DFT results

## Ca2Au5Zn5 (space group Pmmm)
DFT-r2SCAN results
real permittivity ε′ at 633 nm: -14
imaginary dielectric function ε_2(633 nm): 9.3

## BaVP (space group P4/nmm)
r2SCAN+rVV10 results
real permittivity ε′ at 633 nm: 3.5
imaginary dielectric function ε_2(633 nm): 11

## CuSeS (space group Pmn21)
DFT-r2SCAN results
real permittivity ε′ at 633 nm: 1.5
imaginary dielectric function ε_2(633 nm): 2.7

## Sc3Ir5Si2 (space group P4/mbm)
DFT-r2SCAN results
real permittivity ε′ at 633 nm: 8.5
imaginary dielectric function ε_2(633 nm): 15

## CaMgAu4 (space group P6/mmm)
DFT-r2SCAN results
real permittivity ε′ at 633 nm: -8.8
imaginary dielectric function ε_2(633 nm): 9.0

## MgHfIn2 (space group P4/mmm)
DFT-r2SCAN results
real permittivity ε′ at 633 nm: 6.0
imaginary dielectric function ε_2(633 nm): 30

## bismuth antimonide (BiSb) (space group R-3m)
r2SCAN+rVV10 results
real permittivity ε′ at 633 nm: -6.4
imaginary dielectric function ε_2(633 nm): 44

## HfTi3Zn2 (space group P4mm)
DFT-r2SCAN results
real permittivity ε′ at 633 nm: 5.2
imaginary dielectric function ε_2(633 nm): 28

## Ti2AgN (space group Pmmn)
DFT-r2SCAN results
real permittivity ε′ at 633 nm: -2.6
imaginary dielectric function ε_2(633 nm): 19

## Sc2SnSe (space group Pmmn)
DFT-r2SCAN results
real permittivity ε′ at 633 nm: 2.7
imaginary dielectric function ε_2(633 nm): 16

## TiFeNiIr (space group Pmmm)
DFT-r2SCAN results
real permittivity ε′ at 633 nm: 19
imaginary dielectric function ε_2(633 nm): 49

## SrNiIrAs2 (space group I-4m2)
DFT-r2SCAN results
real permittivity ε′ at 633 nm: -1.2
imaginary dielectric function ε_2(633 nm): 11